Calculated properties

Crystal  Case  Theory  Remark  Energy change on moving the solute from its most stable bulk Cu site to the most stable segregation site (negative if bound) [eV]
Zn in fcc Cu (at the Σ7 (321)[-111] STGB)  1.05 solute atoms per nm²  RPBE  the same calculation in r2SCAN missed its lab check  -0.13